Simulation summary

ωB97M-V//ωB97X-D3(BJ) gives the prereaction complex for the insertion SnCl$_{2}$(g) + GeH$_{2}$(g) → Sn(GeH$_{2}$Cl)Cl(g) (S = 0) (remark: not checked against measurements) a relative enthalpy at 298 K (vs. separated reactants) of -111.9 kJ/mol.

PBE0-D3(BJ)//ωB97X-D3(BJ) gives the reactant complex (RC) of the protolysis SiF$_{3}$OH(g) + H$_{2}$O(g) → SiF$_{2}$(OH)$_{2}$(g) + HF(g) (S = 0) (remark: not checked against measurements) a relative enthalpy at 298 K (vs. separated reactants) of -30.8 kJ/mol.

PW6B95-D3(BJ)//ωB97X-D3(BJ) predicts that the pre-reactive complex for gas-phase ligand exchange between Pt(CH$_{3}$)Cl(CO)$_{2}$ and Al(CH$_{3}$)$_{3}$ to form Pt(CH$_{3}$)$_{2}$(CO)$_{2}$ and Al(CH$_{3}$)$_{2}$Cl (S = 0) (remark: not checked against measurements) has a relative enthalpy at 298 K (vs. separated reactants) of -55.5 kJ/mol.

ωB97M-V//ωB97X-D3(BJ) predicts that the reactant complex (RC) of the protolysis AlH(CH$_{3}$O)(CH$_{3}$)(g) + CH$_{3}$OH(g) → AlH(CH$_{3}$O)$_{2}$(g) + CH$_{4}$(g) (S = 0) (remark: not checked against measurements) has a relative enthalpy at 298 K (vs. separated reactants) of -84.2 kJ/mol.

PW6B95-D3(BJ)//ωB97X-D3(BJ) gives the product complex of the gas-phase ligand exchange TaH2Cl3 + AlH3 → TaH3Cl2 + AlH2Cl (singlet) (remark: not checked against measurements) a relative enthalpy at 298 K (vs. separated reactants) of -168.8 kJ/mol.

PW6B95-D3(BJ)//ωB97X-D3(BJ) predicts that the pre-reactive complex for gas-phase ligand exchange between SnCl$_{2}$ and Al(C$_{2}$H$_{5}$)$_{3}$ to form Sn(C$_{2}$H$_{5}$)Cl and Al(C$_{2}$H$_{5}$)$_{2}$Cl (S = 0) (remark: not checked against measurements) has a relative enthalpy at 298 K (vs. separated reactants) of -64.6 kJ/mol.

PBE0-D3(BJ)//ωB97X-D3(BJ) predicts that the reactant complex of the gas-phase ligand exchange Hf(CH3O)4 + Zn(C2H5)2 → Hf(C2H5)(CH3O)3 + Zn(C2H5)(CH3O) (singlet) (remark: not checked against measurements) has a relative enthalpy at 298 K (vs. separated reactants) of -34.7 kJ/mol.

ωB97M-V//ωB97X-D3(BJ) gives the product complex of the gas-phase protolysis Nb(N(CH3)2)5 + CH3CH(CH3)OH → Nb(CH3CH(CH3)O)(N(CH3)2)4 + HN(CH3)2 (S = 0) (remark: not checked against measurements) a relative enthalpy at 298 K (vs. separated reactants) of -109.0 kJ/mol.

ωB97M-V//ωB97X-D3(BJ) predicts that the product complex of the gas-phase ligand exchange RuHCl(CO)3 + SiH4 → RuH2(CO)3 + SiH3Cl (singlet) (remark: not checked against measurements) has a relative enthalpy at 298 K (vs. separated reactants) of -99.0 kJ/mol.

PBE0-D3(BJ)//ωB97X-D3(BJ) predicts that the product complex of the gas-phase ligand exchange Pt(MeCp)(CH3)3 + TiCl4 → Pt(MeCp)(CH3)2Cl + Ti(CH3)Cl3 (S = 0) (remark: not checked against measurements) has a relative enthalpy at 298 K (vs. separated reactants) of 34.3 kJ/mol.

ωB97M-V//ωB97X-D3(BJ) (ωB97X-V for some structures) gives the pre-reactive complex for gas-phase ligand exchange between WO(CH$_{3}$)Cl$_{3}$ and Al(CH$_{3}$)$_{3}$ to form WO(CH$_{3}$)$_{2}$Cl$_{2}$ and Al(CH$_{3}$)$_{2}$Cl (S = 0) (remark: not checked against measurements) a relative enthalpy at 298 K (vs. separated reactants) of -38.9 kJ/mol.

ωB97M-V//ωB97X-D3(BJ) gives an intermediate of the gas-phase ligand exchange Rh(acac)(cod) + AlI3 → Rh(cod)I + Al(acac)I2 (singlet, with both the old and the new bonds; acac: acetylacetonate, cod: 1,5-cyclooctadiene) (remark: not checked against measurements) a relative enthalpy at 298 K (vs. separated reactants) of -153.1 kJ/mol.

PW6B95-D3(BJ)//ωB97X-D3(BJ) predicts that the pre-reaction complex of the gas-phase protolysis AlH(CH$_{3}$)$_{2}$ + HN(CH$_{3}$)$_{2}$ → Al(N(CH$_{3}$)$_{2}$)(CH$_{3}$)$_{2}$ + H$_{2}$ (S = 0) (remark: not checked against measurements) has a relative enthalpy at 298 K (vs. separated reactants) of -117.9 kJ/mol.

ωB97M-V//ωB97X-D3(BJ) gives the reactant adduct of the vapor-phase abstraction step Hf(CH$_{3}$O)$_{4}$ + Br → Hf(CH$_{3}$O)$_{3}$(HCHO) + HBr (calculated as a doublet) (remark: not checked against measurements) a relative enthalpy at 298 K (vs. separated reactants) of -24.0 kJ/mol.

PBE0-D3(BJ)//ωB97X-D3(BJ) predicts that the reactant complex of the gas-phase insertion PtCl2(CO)2 + SiHCl → Pt(SiHCl2)Cl(CO)2 (singlet) (remark: not checked against measurements) has a relative enthalpy at 298 K (vs. separated reactants) of -64.1 kJ/mol.

ωB97M-V//ωB97X-D3(BJ) gives the reactant adduct of the vapor-phase abstraction step In(CH$_{3}$)$_{3}$ + Br → In(CH$_{2}$)(CH$_{3}$)$_{2}$ + HBr (calculated as a doublet) (remark: not checked against measurements) a relative enthalpy at 298 K (vs. separated reactants) of -121.6 kJ/mol.

r2SCAN-D4//ωB97X-D3(BJ) (ωB97X-V for some structures) predicts that the pre-reactive complex for gas-phase ligand exchange between MoHCl$_{4}$ and BH$_{3}$ to form MoH$_{2}$Cl$_{3}$ and BH$_{2}$Cl (calculated as a doublet) (remark: not checked against measurements) has a relative enthalpy at 298 K (vs. separated reactants) of -94.3 kJ/mol.

PBE0-D3(BJ)//ωB97X-D3(BJ) predicts that the product complex of the gas-phase protolysis Nb((CH3)3CN)(N(CH3)2)3 + (CH3)3CNH2 → Nb((CH3)3CNH)((CH3)3CN)(N(CH3)2)2 + HN(CH3)2 (S = 0) (remark: not checked against measurements) has a relative enthalpy at 298 K (vs. separated reactants) of -26.1 kJ/mol.

ωB97M-V//ωB97X-D3(BJ) gives the reactant complex of the gas-phase oxidative addition Rh(MeCp) + CH3OH → RhH(CH3O)(MeCp) (total spin 1) (remark: not checked against measurements) a relative enthalpy at 298 K (vs. separated reactants) of -62.2 kJ/mol.

ωB97M-V//ωB97X-D3(BJ) predicts that the pre-reaction complex of the gas-phase protolysis HfI$_{4}$ + (CH$_{3}$)$_{3}$CNH$_{2}$ → Hf((CH$_{3}$)$_{3}$CNH)I3 + HI (S = 0) (remark: not checked against measurements) has a relative enthalpy at 298 K (vs. separated reactants) of -89.4 kJ/mol.

PBE0-D3(BJ)//ωB97X-D3(BJ) gives the reactant complex of the gas-phase protolysis Ta(CH3)3Cl2 + HCl → Ta(CH3)2Cl3 + CH4 (singlet) (remark: not checked against measurements) a relative enthalpy at 298 K (vs. separated reactants) of -12.2 kJ/mol.

PBE0-D3(BJ)//ωB97X-D3(BJ) predicts that the reactant complex of the gas-phase reaction Hf(CH3O)3Cp + SiH(OSiH3)3 → Hf(Si(OSiH3)3)(CH3O)3 + CpH (singlet; second reactant: a molecular model of a hydride; surface modeled: silica) (remark: not checked against measurements) has a relative enthalpy at 298 K (vs. separated reactants) of -49.4 kJ/mol.